r2SCAN+rVV10 with HSE06 band edges gives Fm-3m NaCl(100) on I41/a SrMoO4(001) an Ev(film) - Ev(substrate) of 0.206 eV and an Ec(film) - Ec(substrate) of 1.71 eV.
r2SCAN gives N1 Ta3 (space group #70) a formation energy of -0.73 eV/atom.
r2SCAN+rVV10 with HSE06 band edges gives a tetragonal GeO2(110)/BaZnO2(01-12) heterostructure an Ev(film) - Ev(substrate) of -0.962 eV and an Ec(film) - Ec(substrate) of -1.19 eV.
r2SCAN+rVV10 with HSE06 band edges predicts that a SiO2(100) (P4_12_12)/cubic SrZrO3(110) heterostructure has an Ev(film) - Ev(substrate) of -1.48 eV and an Ec(film) - Ec(substrate) of 1.23 eV.
r2SCAN+rVV10 with HSE06 band edges predicts that R-3 MgTiO3(10-14) on Cmc21 K2S3(100) has an Ev(film) - Ev(substrate) of -2.54 eV and an Ec(film) - Ec(substrate) of 0.356 eV.
r2SCAN predicts that As3 Ca2 Mg1 Mn3 O3 Tb1 (space group #129) (remark: 4f moments left out) has a maximum on-site magnetic moment of 3.80 μ_B, a net magnetization of 0.00 T and a magnetic energy difference ΔE = E_other − EFM (lowest-energy other order) of -452 meV per magnetic atom.
r2SCAN+rVV10 gives BiFeO3(11-20) covered by KMgF3(110) an interface separation energy of 1.85 J/m^2, a shortest distance across the interface of 2.00 Å and an interfacial dipole of -0.333 eV.
r2SCAN+rVV10 predicts that LaSn3(110) covered by PtCoO2(0001), fit 3 has an interface separation energy of 4.00 J/m^2, a shortest distance across the interface of 2.53 Å and a contact potential of 1.37 eV.
r2SCAN predicts that Os3 Sc1 Ti1 Zr1 (space group #99) (partner: MgO(001)) has a r²SCAN work of adhesion Wad with MgO(001) of 2.24 J/m^2.
r2SCAN predicts that Hf3Ti5C4 (space group R3m) has an epitaxial strain on AlN(0001) at the optimal symmetry-conserving lattice match of 1.0 %, a minimal coincident interface area (MCIA) with AlN(0001) at 2% tolerance of 33 Å², a lattice mismatch strain with AlN(0001) for the best simple match that retains symmetry of 1.0 % and an epitaxial strain on AlN(0001) (best simple match) of 1.0 %.
r2SCAN+rVV10 gives ilmenite-type CaSnO3(10-14) covered by SnO2(100), fit 2 an interface separation energy of 2.10 J/m^2, a shortest distance across the interface of 2.01 Å and an interfacial dipole of 0.886 eV.
r2SCAN+rVV10 predicts that R-3m Ti8C5(01-12) on Fm-3m NaBr(100) has a shortest distance across the interface of 2.67 Å and an interfacial dipole of 1.65 eV.
r2SCAN predicts that B8 Hf5 Zn1 (space group #187) has a formation energy of -0.92 eV/atom.
r2SCAN+rVV10 gives Pm-3m FeCo(110) on Pm-3m BaZrO3(110), fit 2 (remark: this method failed a lab check: work of separation) an interface separation energy of 1.62 J/m^2.
r2SCAN+rVV10 predicts that AlGaN2(010) [wurtzite (10-10)] covered by Cu(100) (remark: this method failed a lab check: work of separation) has an interface separation energy of 2.18 J/m^2.
r2SCAN+rVV10 gives CaO(100) covered by ThNi2(0001) a shortest distance across the interface of 1.90 Å and an interfacial dipole of 2.52 eV.